Compound & System & Theory & Remark & Result \\
\hline
a-InGaO (In:Ga = 1:5) & O atom (neighbours Ga at 1.80 Å (which has 6 O), Ga at 1.82 Å (4 O)), no defects, quench #5, broadening = 1 eV, energy calibrated to expt. ZnO peak & r2SCAN with half a core hole & not checked against measurements; a learned potential made the glass & peak cross-section of the O K-edge absorption (1st of 4 peaks) 1.06 Mb; peak cross-section of the O K-edge absorption (2nd of 4 peaks) 1.10 Mb; peak cross-section of the O K-edge absorption (3rd of 4 peaks) 0.63 Mb; peak cross-section of the O K-edge absorption (4th of 4 peaks) 0.50 Mb \\
InGaZnO$_{4}$ quenched into the amorphous state at 270 K ps⁻¹ & O atom (neighbours In at 2.05 Å (which has 5 O), In at 2.08 Å (6 O), In at 2.12 Å (6 O); 3.73 Å from the defect) at an O vacancy (charge 0; the missing O was bonded to 2 In and 1 Ga; nearest metals Ga at 1.1 Å, In at 2.0 Å, In at 3.0 Å, Zn at 3.2 Å and In at 3.6 Å), broadening = 1 eV, energy calibrated to expt. ZnO peak & LAK with a full core hole on r2SCAN geometries & not checked against measurements; a learned potential made the glass; includes a lasting rearrangement of the glass & peak cross-section of the O K-edge absorption (1st of 4 peaks) 0.95 Mb; peak cross-section of the O K-edge absorption (2nd of 4 peaks) 0.76 Mb; peak cross-section of the O K-edge absorption (3rd of 4 peaks) 0.66 Mb; peak cross-section of the O K-edge absorption (4th of 4 peaks) 0.38 Mb \\
a-InGaO (In:Ga = 2:1) & O atom (neighbours Ga at 1.85 Å (which has 5 O), Ga at 2.05 Å (5 O), In at 2.18 Å (6 O), In at 2.29 Å (7 O)), no defects, quench #4, broadening = 1 eV, energy calibrated to expt. ZnO peak & r2SCAN with a full core hole & not checked against measurements; a learned potential made the glass & peak cross-section of the O K-edge absorption (1st of 2 peaks) 0.90 Mb; peak cross-section of the O K-edge absorption (2nd of 2 peaks) 1.07 Mb \\
a-GaZnO (Ga:Zn = 5:1) & O atom (neighbours Ga at 1.86 Å (which has 4 O), Ga at 1.89 Å (5 O), Zn at 2.04 Å (4 O)), no defects, quench #2, broadening = 1 eV, energy calibrated to expt. ZnO peak & r2SCAN with a full core hole & not checked against measurements; a learned potential made the glass & peak cross-section of the O K-edge absorption (1st of 2 peaks) 1.23 Mb; peak cross-section of the O K-edge absorption (2nd of 2 peaks) 0.63 Mb \\
amorphous In-Ga-Zn oxide (In:Ga:Zn = 2:1:3) & O atom (neighbours Zn at 1.91 Å (which has 4 O), Zn at 1.91 Å (4 O), Zn at 1.96 Å (4 O), Zn at 2.30 Å (5 O); 2.58 Å from the defect) at an O vacancy (charge +2; the missing O was bonded to 1 In and 2 Zn; nearest metals Zn at 2.2 Å, Zn at 2.3 Å, In at 2.4 Å, Zn at 3.1 Å and In at 3.1 Å), 1 eV broadening, energy scale calibrated to ZnO's measured peak & r2SCAN with half a core hole & not checked against measurements; a learned potential made the glass & peak cross-section of the O K-edge absorption (1st of 3 peaks) 0.89 Mb; peak cross-section of the O K-edge absorption (2nd of 3 peaks) 0.74 Mb; peak cross-section of the O K-edge absorption (3rd of 3 peaks) 0.79 Mb \\
a-InZnO (In:Zn = 5:1) & mean spectrum of 8 random O atoms, no defects, quench #6, broadening = 1 eV, energy calibrated to expt. ZnO peak & r2SCAN with a full core hole & not checked against measurements; a learned potential made the glass & peak cross-section of the O K-edge absorption (1st of 2 peaks) 1.05 Mb; peak cross-section of the O K-edge absorption (2nd of 2 peaks) 0.71 Mb \\
amorphous multicomponent oxide with In, Ga and Zn cations in a mole ratio of 1:4:1 & O atom (neighbours Ga at 1.85 Å (which has 4 O), Ga at 2.01 Å (5 O), In at 2.04 Å (6 O)), no defects, quench #7, broadening = 1 eV, energy calibrated to expt. ZnO peak & r2SCAN with a full core hole & not checked against measurements; a learned potential made the glass & peak cross-section of the O K-edge absorption (1st of 2 peaks) 0.96 Mb; peak cross-section of the O K-edge absorption (2nd of 2 peaks) 0.92 Mb \\